Simulation summary

At the hybrid DFT (HSE06) level, KRa2Nb3O10 in Cmc2_1 shows a calculated energy gap of 3.82 eV.
At the r2SCAN+rVV10 level, LiMnF4 in C2/m shows a magnetization M of 0.00 μ_B/atom.
At the hybrid DFT (HSE06) level, Cs2PtXe2 in I-42d shows a calculated smallest valence-to-conduction band separation at the same k-point of 1.68 eV.
At the hybrid DFT (HSE06) level, IrSeI in Pnma shows a calculated smallest valence-to-conduction band separation at the same k-point of 1.57 eV.
According to DFT (r2SCAN), KAlWO5 in P-3m1 has a magnetization M of 0.00 μ_B/atom.
According to r2SCAN+rVV10, BaIn2SiS6 in P1 has a calculated energy gap of 2.83 eV.
According to DFT (r2SCAN), LiAcSi in P63/mmc has a magnetization M of 0.00 μ_B/atom.
According to r2SCAN+rVV10, Mn2CuBe in P4/nmm has a mean atomic volume of 11.8 Å³/atom.
At the DFT (r2SCAN) level, CsKAgF6 in Cm shows a mean atomic volume of 17.4 Å³/atom.
At the r2SCANh level, ThNH in R-3m shows a magnetization M of 0.00 μ_B/atom.
At the DFT (r2SCAN) level, BaInGe in P6_3/mmc shows a mass per unit volume of 5.70 g/cm³, a decomposition energy (negative if stable) of 19 meV/atom, an E_coh of 3.40 eV per atom and a density of states at the Fermi level of 0.45 per eV per atom.
According to r2SCAN+U, Ba2Fe4Cr2O11 in C2 has a magnetization M of 0.00 μ_B/atom.